HSE06 gives the (100) surface of CaTi₂WO₈ (C2/m, #12) (7.0 Å film) a calculated band-gap energy of 4.3 eV.
HSE06 predicts that a (0001)-oriented slab of La₂Pt₆Zn (about 12 Å thick (on the ordered crystal's own axes), with Ni for the outermost Pt) has a workfunction of 4.3 eV.
HSE06 predicts that the point defect P_{O} (site 2 of 4) in monocalcium aluminate (CaAl₂O₄) (P2₁/m, #11) (12.5% P) has a calculated maximum gap around the Fermi energy of 2.334 eV and a calculated HOMO-LUMO gap of 0.000 eV.
PBEsol predicts that a neutral Te interstitial in MgHg6Te7 (Cm) (42-atom cell, from the pure elements) has an E_form of 1.2 eV.
PBEsol predicts that the point defect Hf_{Zn}⁰ in ZnHfN₂ (I4̄2d, #122) (32-atom cell, from the pure elements) (remark: doubtful) has an E_form of -1.0 eV.
PET-MAD-S 1.6 (machine-learned potential) predicts that Al substituting for Cd (next to 1 S and 3 Te) in CdZn3S3Te (P3m1) (1 in 6) has a substitution energy E_sub of -0.3 eV.
HSE06 predicts that YLu₃Cu₄C₄ (I4̄2m, #121) has a ΔE_mix vs. P42/mmc YCuC and P42/mmc LuCuC of 0.646 meV per atom.
HSE06+D3(BJ) gives a sheet of TaNiTe2 (Pmna) (2 layers) a calculated band-gap energy of 0.0 eV.
HSE06 gives SnGe4Si (Cm) a closest contact distance among atoms other than hydrogen of 2.408 angstrom.
PBEsol+SOC gives a (001)-oriented slab of NdTeCl (about 8 Å thick) an ionisation energy of 5.5 eV.
HSE06 predicts that the (11-20) surface of BaTiF6 (R-3m) (14.8 Å film) has a mean NN distance of 1.974 angstrom, a film thickness t from the outermost nuclear positions of 13.80 angstrom and a shortest interatomic distance d_min of 1.822 angstrom.
r2SCAN gives Cs₃RbBi₄H₄ (P1, #1) a cell volume per atom of 37 A^3/atom.
PBEsol gives the (101) surface of UBiTe (P4/nmm) (7.8 Å film) an electronic density of states near the Fermi level (within about 0.2 eV) of 2.723 states/eV per atom, a spin polarisation in the vicinity of the Fermi level of 84.92 % and a max. atomic spin moment ms of 2.531 Bohr magnetons.
HISS predicts that a two-dimensional crystal of germanium monoxide (GeO) (Pmn2₁, #31) (4 layers) has an ionisation energy of 5.6 eV.
PBEsol gives the (101̄1) surface of Pt₃Ag₂ (R3̄m, #166) (7.2 Å film) a workfunction of 5.2 eV.
HLE16 gives WMo₃Se₄Te₄ (Cm, #8) (remark: doubtful) an electron effective mass m* of 0.80 m0.
HSE06 gives Ge substituting for Al in CaCu2Al2 (I4/mmm) (1 in 10) a substitution energy E_sub of -0.1 eV.
PBEsol gives the point defect Ta_{Pu} in SrPuO₄ (R3̄m, #166) (25% Ta) (remark: doubtful) an electronic density of states near the Fermi level (within about 0.4 eV) of 0.429 states/eV per atom and a spin polarisation in the vicinity of the Fermi level of 99.36 %.
AM05 gives the (001) surface of Mo₂VO₆ (P4₂/mnm, #136) (12.5 Å film) (remark: doubtful: it includes the strain energy of another functional's geometry) a specific surface energy of 1.5 J m-2.
PBEsol predicts that Ti₃Fe₂Ga (P4/mmm, #123) has a cell volume per atom of 13 A^3/atom.
MS0 gives the point defect Sb_{Ti} in ZrTi₂N₄ (Cmcm, #63) (25% Sb) an electronic density of states near the Fermi level (within about 0.4 eV) of 0.120 states/eV per atom.
HSE06 predicts that KAuCl₂ (C2/m, #12) has a calculated Eg^dir of 5.420 eV.
r2SCAN+D3(BJ) predicts that iodine (I) (Cmcm, #63) has a calculated maximum gap around the Fermi energy of 1.360 eV and a calculated HOMO-LUMO gap of 1.360 eV. In experiments on I (phase not stated), the band gap is 1.3 eV (approximate).
r2SCAN gives the (112̄0) surface of In₃AlP₄ (R3̄m, #166) (5.7 Å film) a workfunction of 4.8 eV.